First-principles data

Formula	Space group	Case	Functional	Volume [Å³/atom]
CsCuSe	Cmcm	-1.2% uniaxial deformation along [100]	MACE-MPA-0+D3(BJ) (machine-learned potential)	35
TiMo2Ga	P4/mmm	-	r²SCAN+SOC	15
Ba2Ca4HfO8	I4/mmm	-	AM05	17
Ba2CaTe3	P-3m1	-	LDA	37
WSTe	Pm	-	HSE06+D3(BJ)	21
Ge4S2SeTe	Cm	-	PET-OMAD-S (machine-learned potential)	22
ordered Pd4Sn0.5Ge0.5	C2/m	-	MACE-MPA-0 (machine-learned potential)	17
In2AlAsSb2	P3m1	(0001) biaxial strain, ε = -1%	r2SCAN	31
Cs2Sb2STe3	P1	-	PBEsol	42
Sn3Si	Pmma	-	r2SCAN	31
V3Mn	P4/mmm	-	LDA	12
Mo3Rh2Cu3	P-4m2	-	HSE06	14